DFT results

| Compound | Space group | System | Functional | Remark | Result |
|---|---|---|---|---|---|
| HCl surface species on a CoSi$_{2}$(111) slab with silicon termination | - | - | rev-vdW-DF2 | - | d_Cl–H of the adsorbed species 1.31 Å |
| amorphous InGaZnO$_{4}$ with a low mass density of 5.53 g cm⁻³ | - | O atom (bonded to 2 In, 1 Ga and 1 Zn; 3.26 Å from the defect) at interstitial H (charge -1; as a hydroxyl; nearest metals Ga at 2.4 Å, In at 2.8 Å, In at 2.8 Å, Ga at 2.9 Å and Zn at 2.9 Å) | LAK on r²SCAN geometries | such values missed their lab check; a learned potential made the glass; it may ionize in a larger cell; metals trap two of the electrons, and in HSE06 such forms are almost never as stable as charge +1; includes a lasting rearrangement of the glass | ¹⁷O quadrupole coupling constant (C_Q) -1.94 MHz |
| amorphous In-Ga-Zn oxide (In:Ga:Zn = 4:2:3) | - | O atom (bonded to 2 In and 1 Ga at 1.91 to 2.19 Å), defect-free, quenched sample 6 | r²SCAN with semicore states | such values missed their lab check; a learned potential made the glass | ¹⁷O quadrupole coupling constant (C_Q) 4.81 MHz |
| gaseous Mn(OH) | - | name: hydroxomanganese | ωB97X-D3(BJ) | - | Hirshfeld atomic charge of Mn 0.32 e; Hirshfeld charge on the OH ligand -0.32 e; spin population (Hirshfeld) of the manganese atom 5.80; Hirshfeld spin density on the hydroxide ligand 0.20 |
| bare (0001) face of ruthenium | - | reaction Ru(cymene)(chd) → Ru(cymene)* + chd* (Ru(cymene)(chd) = (1,3-cyclohexadiene)(p-cymene)ruthenium), 1.01 nm² cell | optB88-vdW//r²SCAN+rVV10 | not checked against measurements | E(adsorbed products) − E(separated reactants), with the surface annealed -3.72 eV |
| amorphous oxide with a metal composition of In:Ga:Zn = 5:1:3 | - | O atom (bonded to 2 In and 2 Zn; 3.57 Å from the defect) at interstitial H (charge -1; as a hydroxyl; nearest metals Ga at 2.4 Å, Ga at 2.6 Å, Zn at 2.6 Å, In at 2.7 Å and In at 2.8 Å) | r2SCAN | not checked against measurements; a learned potential made the glass; it may ionize in a larger cell; metals trap two of the electrons, and in HSE06 such forms are almost never as stable as charge +1; includes a lasting rearrangement of the glass; without the cell's charged background, about 0.2 eV higher per unit of positive charge; with the core hole its sign may differ | O 1s binding energy shift in the initial-state approximation, relative to the O mean in the pristine film -0.13 eV; defect-induced initial-state shift in the O 1s binding energy of the same atom 0.07 eV |
| H$_{2}$(ads) → 2 H(ads) on Mo(321) covered with 5.4 SiCl nm⁻² | - | 1.11 nm² cell | optB88-vdW//rev-vdW-DF2 | the same calculation in rev-vdW-DF2 missed its lab check on clean surfaces' barriers; an adsorbed state may be short-lived; the layer is metastable | E$_{a}$ of the reverse step, with the products adsorbed apart as the reference 0.97 eV |
| pristine RuAl (110) facet | - | Ga atom (in CH3Ga; bonded to C, and to 2 Ru of the surface) of reacted GaMe3 (split into CH3Ga (on Ru), CH3 (on Ru) and CH3 (on Al and Ru)), coverage 1.00 per nm² | RPBE ΔSCF on r²SCAN+rVV10 geometries | not checked against measurements; other products may be lower | core-level Ga 2p3/2 binding-energy shift (relative to Ga bonded to 3 C in gaseous GaMe3, after adding the adsorbate-free surface's work function) -2.27 eV |
| the gas-phase ligand exchange SiHCl3 + Al(CH3)3 → SiHCl2CH3 + Al(CH3)2Cl | - | - | ωB97M-V//ωB97X-D3(BJ) | - | Eckart tunneling coefficient of the highest-lying transition state at 100 °C 1; Eckart tunneling coefficient of the highest-lying transition state at 200 °C 1; Eckart tunneling coefficient of the highest-lying transition state at 300 °C 1; Eckart tunneling coefficient of the highest-lying transition state at 400 °C 1 |
| wurtzite AlN | P63mc | Bi on Al's site, neutral, 1e20 defects/cm³ | PBEsol (partly with r²SCAN force constants) + T-matrix and Boltzmann transport | the same calculation in r2SCAN missed its lab check | ⟨τ$_{ph}$-def⁻¹⟩ at 2 THz 420 ns⁻¹; ⟨τ$_{ph}$-def⁻¹⟩ at 3 THz 110 ns⁻¹; ⟨τ$_{ph}$-def⁻¹⟩ at 4 THz 66 ns⁻¹; ⟨τ$_{ph}$-def⁻¹⟩ at 6 THz 92 ns⁻¹; ⟨τ$_{ph}$-def⁻¹⟩ at 8 THz 130 ns⁻¹; ⟨τ$_{ph}$-def⁻¹⟩ at 12 THz 110 ns⁻¹ |
| LiAuSn | No. 194 | r2SCAN structure | r²SCAN + spin-orbit coupling + Boltzmann transport with a constant mean free path | the same calculation in r2SCAN missed its lab check | Hall carrier density at 295 K from the absolute value of the average Hall coefficient 3.03 ×10²² cm⁻³; 295 K Hall mobility per nm of MFP 1.47 cm2/V·s |
| L21 Ni$_{2}$HfAl | - | - | PBEsol | not checked against measurements | (ħω_p)² 22.5 eV² |